First-principles data

| compound | space group | system | theory | remark | result |
|---|---|---|---|---|---|
| the aqueous conversion of [Mn(C4H4O6)(H2O)3] (octahedral, sextet, ligand bound by 1 alcohol OH and 2 carboxyl O, protonated at alcohol O and coordinated alcohol O) to [Mn(C4H4O6)(H2O)5] (octahedral, sextet, ligand bound by 1 carboxyl O, protonated at alcohol O ×2) | - | balanced by liquid water; ligand, in any protonation state: L-tartrate | ωB97M-V/SMD//B3LYP-D4 with 12 explicit outer waters and a learned potential's vibrations | not checked against measurements; unsure by about 10 kJ/mol | standard Gibbs free energy change at 25 °C 4.0 kJ/mol |
| β-Si₃N₄(0001) surface with OH and NH densities of 6.0 and 6.0 nm⁻², respectively | - | reaction O-H* + RuCpEt(CO)2 → O-RuEt(CO)2* + CpH (RuCpEt(CO)2 = dicarbonyl(cyclopentadienyl)(ethyl)ruthenium), 1.50 nm² cell, gas at 10 Pa | transition-state theory on optB88-vdW//r2SCAN+rVV10 | r2SCAN+rVV10 missed its lab check on sticking probabilities; the slab has a lower form; with estimated vibrations | log10 of the surface reaction rate constant relative to the adsorbed state, k in s⁻¹, T = 250 °C -1.5 |
| sapphire (alumina) | - | lanthanum replacing aluminum (LaAl), neutral, La relaxed off the site, 1e20 defects/cm³, averaged over directions | r2SCAN + T-matrix and Boltzmann transport | this method missed its lab check; may not be converged in the phonon mesh | 300 K lattice thermal conductivity with phonon MFPs boundary-limited to 20 nm 10.3 W/(m·K); 300 K lattice thermal conductivity with phonon MFPs boundary-limited to 100 nm 15.4 W/(m·K); 300 K lattice thermal conductivity with phonon MFPs boundary-limited to 1000 nm 21.6 W/(m·K) |
| gaseous MoCp(CO)2(NO)⁻ | - | anion of: dicarbonyl(cyclopentadienyl)(nitrosyl)molybdenum | ωB97M-V//ωB97X-D3(BJ) | - | ground-state multiplicity 2 |
| the gas-phase dissociative ionization e⁻ + SnH2(NHMe2) → SnH(NHMe2)⁺ + H + 2 e⁻ | - | - | r2SCAN-D4//ωB97X-D3(BJ) | not checked against measurements | reaction threshold energy from thermochemistry at 0 K 8.74 eV |
| Mo(110) (clean surface) | - | reaction [C2H5O]* + Ru(EtCp)2 → EtCp* + [C2H5O]Ru(EtCp) (Ru(EtCp)2 = bis(ethylcyclopentadienyl)ruthenium) at a full inhibitor layer of ethanol (bound by EtOH → C2H5O* + ½ H2; 5.9 per nm²), less one molecule per cell,, 1.54 nm² cell, gas at 10 Pa | transition-state theory on r2SCAN+rVV10 | not checked against measurements; a lower path may exist; from a constrained structure, not a true saddle; the reference layer relaxed to a lower form; with estimated vibrations | log10 A (s⁻¹), reaction from the adsorbed state, 250 °C 12.9; log10 of the surface reaction rate constant relative to the adsorbed state, k in s⁻¹, T = 250 °C -27.3 |
| x = 1.75 composition of a-SiOₓ modeled by Si₄₀O₇₀ | - | reaction Si-O + NH3 → Si-NH2 + H-O of one molecule with one Si-O bond, at one 1.63 Å bond picked as typical, with the attacked Si bonded to 3 O and 1 Si, and the leaving O to 2 Si at an angle of 147° to the bond | transition-state theory on r2SCAN+rVV10 | not checked against measurements; the glass is a bond-switching model; other bonds change too; may be several orders of magnitude too high; the attacked bond doesn't fully break; no tunnelling or back reaction | log10 of the number of reactions per bond per second at 25 °C when equilibrated with the gas at 1 bar -27.5 |
| reaction Si2* → 2 Si* on Si-terminated NbSi2(10-12) | - | - | RPBE//rev-vdW-DF2 | not checked against measurements | ΔE_rxn (species adsorbed separately) 0.27 eV |
| cleavage of Al(C₂H₅)₂Br* into Al(C₂H₅)Br* and C₂H₅* on γ-TiAl(110) terminated by Al | - | - | harmonic transition-state theory on r2SCAN+rVV10//rev-vdW-DF2 | the same calculation in rev-vdW-DF2 missed its lab check on barriers; no saddle, as the path falls straight to the products; the slab's lower magnetic state isn't used | log10 kf(200 °C) in s⁻¹ 12.4; log10 kf(300 °C) in s⁻¹ 12.4; log10 kf(400 °C) in s⁻¹ 12.4; lg(k_rev/s⁻¹) at 300 °C, site-normalised, unit coverages 11.6; log₁₀ of the surface reaction probability per collision from the gas phase at 300 °C 0.0 |
| a free-standing (001) film of 6 cation layers cut from polar orthorhombic (Pca21) HfO2 | - | polar axis c, 1×2 cell, with 2 × (OH⁻ added on the positive face and H⁺ added on the negative face), doped with 2 La for Hf and 1 O vacancy per 52 Å² cell, dopants in the outermost cation layer at the polarization's negative face | one-shot HSE06 on r2SCAN+rVV10 orbitals and geometries | not checked against measurements; includes a lasting rearrangement of the host | E_sol (from h-La₂O₃, releasing m-HfO₂) -0.887 eV per La |
| amorphous In-Ga-Zn-O (In:Ga:Zn = 1:3:2) | - | O atom (bonded to 1 Ga and 2 Zn; 3.62 Å from the defect) at an O vacancy holding one H (charge +1; as H on metal; the missing O was bonded to 2 In and 1 Ga; nearest metals Ga at 1.8 Å, In at 2.1 Å, In at 2.2 Å, Ga at 3.1 Å and Ga at 3.2 Å) | HSE06 on r2SCAN geometries | such values missed their lab check; a learned potential made the glass | C_Q(¹⁷O) 4.62 MHz |
| organosilicate glass (SiCOH) with CH3/Si = 2/3 (Si₂₇C₁₈O₄₅H₅₄ model) | - | one H2 molecule, at one cell's bottleneck, centred 1.9 Å from the nearest atom of the undisturbed glass, closest contact H to H 2.34 Å | r2SCAN on r2SCAN+rVV10 geometries | not checked against measurements; the glass is a bond-switching model | activation energy for permeation, from the gas phase to the top of the easiest path through the glass 0.10 eV; migration barrier from the lowest-energy site to the highest saddle point on the most favorable path through the glass 0.13 eV |
| free-standing β-Ga₂O₃ (010) slab (C2/m phase) with 10 cation layers | - | indexed on a 12.2 × 3.0 × 5.8 Å cell, with 7 H2O taken up on each face per 69 Å² cell | r2SCAN on r2SCAN+rVV10 geometries | not checked against measurements; some molecules are loosely bound and turn easily; sensitive to the arrangement of H | absolute difference in E_vac between the top and bottom surfaces 0.00 eV |
| Si₂H₆(ads) → 2 SiH₃(ads) on Rh(111) with 9.9 preadsorbed Si atoms per nm² | - | 1.01 nm² cell | harmonic transition-state theory on rev-vdW-DF2 | this method missed its lab check on clean surfaces' barriers | log10 kf(200 °C) in s⁻¹ 6.1; log10 kf(300 °C) in s⁻¹ 7.0; log10 kf(400 °C) in s⁻¹ 7.6; lg(k_rev/s⁻¹) at 300 °C, site-normalised, unit coverages -3.6; log₁₀ of the surface reaction probability per collision from the gas phase at 300 °C -5.0 |
| hydroxylated monoclinic HfO2(-111), with 2.3 terminal OH and 2.3 bridging OH per nm² | - | band of the bend of OH bonded to two Hf (the 2nd highest in wavenumber of 5 such; one mode per cell) at the reacting site after the step O-H* + HfCl4 → O-HfCl3* + HCl, 1.3 nm² cell | DFT-PBEsol | such values missed their lab check in r2SCAN+rVV10; the product may have lower forms | harmonic wavenumber 1029 cm-1 |
| InGaZnO4 (R3m) with Si on 11.1% of the In sites (1.4×10²¹ cm⁻³) | - | crystal with Ga and Zn in separate layers, periodic array of neutral dopants, at the undoped r2SCAN lattice, no spin-orbit coupling | TASK on r2SCAN geometries | the same calculation in HSE06 missed its lab check | Fermi energy referenced to the VBM 3.741 eV; optical band gap widening 1.085 eV; m*e,opt 0.484 m0; unscreened free-carrier plasma energy 1.97 eV |
| polar orthorhombic HfO₂ (space group 29) with a cation-site Ce fraction of 6.25% | - | (001) film at 0% biaxial strain, one quasi-random Hf30Ce2O64 cell, uniform polarization reversal with oxygen crossing the cation planes, through Pbcm | r2SCAN+rVV10 | this method missed its lab check; real films switch at far lower fields | Ec (intrinsic, max. path slope, forward) 17.3 MV/cm; intrinsic Ec from the steepest slope of the path (backward) 17.3 MV/cm |
| gaseous TiCl3 | - | name: titanium trichloride | ωB97M-V//ωB97X-D3(BJ) | - | Ti 3d AO contribution to the excess-electron MO (optimized anion) 84 %; Cl 3p AO contribution to the excess-electron MO (optimized anion) 10 %; added-electron orbital character not attributable to occupied free-atom shells (geometry-optimized anion) 7 %; √⟨r²⟩ of the excess-electron orbital at the anion's equilibrium structure 1.2 Å |
| CuAu-ordered GaAlAs₂ | - | antimony replacing gallium (SbGa), an ordered alloy, with the pure elements as reservoirs | DFT-HSE06 | not checked against measurements | defect formation energy with EF halfway between the VBM and CBM 2.52 eV; most stable charge state with the Fermi level at midgap 1 e; E_f(q = +2, EF = E_VBM) 0.76 eV; E_f(q = +1, EF = E_VBM) 1.60 eV; E_f(q = 0, EF = E_VBM) 2.80 eV |
| fluorinated monoclinic ZrO2(001), with 7.5 bridging F per nm² | - | recoil ejection of F from the surface, kick along the outward normal to the F atom, which has 2 F-Zr bonds to the surface and is outermost, 1.07 nm² cell at 0 K, one trajectory after a recoil of 8.43 eV | r2SCAN molecular dynamics | the fragment may still share charge with the slab where its flight was stopped | ΔE_pot at 5.94 fs 0.99 eV; ΔE_pot at 12.47 fs 2.61 eV; ΔE_pot at 18.62 fs 3.74 eV; ΔE_pot at 27.01 fs 4.74 eV; ΔE_pot at 36.57 fs 5.41 eV; ΔE_pot at 45.35 fs 5.71 eV |
| near-interfacial V_O defect with one F atom added, a-HfO₂ on a-In₃GaZn₂O₈ | - | 1.2 Å into the amorphous In3GaZn2O8 from interface 1 | DFT-r2SCAN | one site in one model; not checked against measurements | dissociation energy for release of a free F atom, defect charge q = +1 in both initial and final states 5.68 eV |
| gaseous PhNO2⁺ | - | doublet, cation of: nitrobenzene | ωB97X-D3(BJ) | - | Hirshfeld charge q(O) per atom -0.14 e; Hirshfeld partial charge on nitrogen 0.23 e; q_Hirshfeld of the C atom not bonded to H 0.05 e; algebraically smallest Hirshfeld charge of an individual CH moiety 0.11 e; highest q_Hirshfeld among the CH groups 0.22 e; Hirshfeld spin population per O atom 0.00 |
| AlN(10-10), with one NH2 on each top Al and one H on each top N | - | band of the torsion of NH2 bonded to Al (mixed with the rock of NH2 bonded to Al; wag of NH2 bonded to Al; one mode per cell), 0.9 nm² cell | r2SCAN+rVV10 | - | assigned motion's contribution to the vibrational band 34 % |
| Si–C bond cleavage in the SiC or SiCO cluster model Si(OH)₃-CH₂SiH₃ by F⁻ in aqueous solution | - | 4 further explicit waters, etchant at 1 mol/L, associative path | PBE0-D3(BJ)/SMD//B3LYP-D4 | this method missed its lab check | ΔG‡(25 °C, largest rise from reactants or any earlier minimum) 135.6 kJ/mol; decadic logarithm of the Eyring–Polanyi rate per bond in s⁻¹ at 25 °C with etchant at 1 mol dm⁻³ -11.0 |
| cleavage of the Si-Cl bond in SiCl₃-Cl by aqueous F⁻ | - | 3 further explicit waters, etchant at 1 mol/L, associative path | DLPNO-CCSD(T)/CBS//B3LYP-D4 plus ωB97M-V/SMD solvation | this method missed its lab check; the change with temperature is unreliable; rough, as its top isn't a saddle | decadic logarithm of the Eyring–Polanyi rate per bond in s⁻¹ at 80 °C with etchant at 1 mol dm⁻³ 4.9 |
| bulk solid phase of Y₂O₃ | Ia-3 | etch reaction 1/2 Y2O3(s) + 3 H(Me2amd)(g) → Y(Me2amd)3(g) + 1.5 H2O(g) (Me2amd = N,N'-dimethylacetamidinate) | HSE06-D3(BJ)//r2SCAN+rVV10 | only r2SCAN+rVV10 has a lab check's verdict | overall ΔE per removed atom 2.19 eV |
| amorphous InGaZnO4 (cooled at 3 K/ps) | - | O atom (bonded to 1 In, 1 Ga and 2 Zn; 3.80 Å from the defect) at an O vacancy holding one H (charge +1; as H on metal; the missing O was bonded to 3 Ga; nearest metals Ga at 1.6 Å, Ga at 2.1 Å, Ga at 2.7 Å, Ga at 2.8 Å and In at 3.3 Å) | DFT-r2SCAN | not checked against measurements; a learned potential made the glass; includes a lasting rearrangement of the glass; without the cell's charged background, about 0.2 eV higher per unit of positive charge; with the core hole its sign may differ | initial-state O 1s core-level shift (CLS) from the mean O binding energy in the defect-free film 0.42 eV; O 1s binding energy shift in the initial-state approximation, relative to the same atom without the defect 0.16 eV |
| bare RuAl(110) | - | surface Ru atom (bonded to 6 Al and 4 Ru, and to F and Ta of the adsorbate; 0.1 Å above the adsorbate-free surface's top heavy atom; one of 2 alike) beside intact adsorbed TaF5, coverage 1.00 per nm² | r2SCAN ΔSCF on r2SCAN+rVV10 geometries | its lab check passed, but had no case like this | Ru 3d5/2 binding energy shift relative to the substrate peak 0.19 eV; initial-state component of the Ru 3d5/2 binding energy shift with respect to the substrate line 0.23 eV; screening component of the substrate-referenced ruthenium 3d5/2 binding-energy shift -0.04 eV |
| pair of neutral Zn and Sr atoms in vacuum | - | lowest electronic state found, head-on collision, by centre-of-mass energy | scalar-relativistic ωB97M-V | not checked against measurements | r_min at 1 eV 2.668 Å; r_min at 3 eV 2.237 Å; r_min at 10 eV 1.730 Å; r_min at 30 eV 1.373 Å; r_min at 100 eV 1.060 Å; r_min at 300 eV 0.818 Å |
| gas-phase reaction Ru(C6H6) + Si(NH2)4 → RuH(NHSi(NH2)3)(C6H6) | - | second reactant: a molecular model of an amino group; surface modeled: silicon nitride | PW6B95-D3(BJ)//ωB97X-D3(BJ) (ωB97X-V for some structures) | not checked against measurements; another of the model's groups binds in the highest saddle, which may lie too low | enthalpy of activation at 298 K (singlet pathway, from separated reactants) -83.0 kJ/mol |
| Ca and Hf co-doped wurtzite GaN (25% and 25% of cation sites, respectively) | - | stress-free, one quasi-random Ga24Ca12Hf12N48 cell | DFT-r2SCAN | not checked against measurements | lattice constant a 3.455 Å; unit-cell parameter c 5.312 Å |
| w-AlN:Sc with Sc at 25% of cation sites, filling adjacent (0001) cation layers successively | - | stress-free, Al36Sc12N48 cell | DFT (LDA) | - | longitudinal acoustic velocity along c (open circuit) 9.71 km s⁻¹ |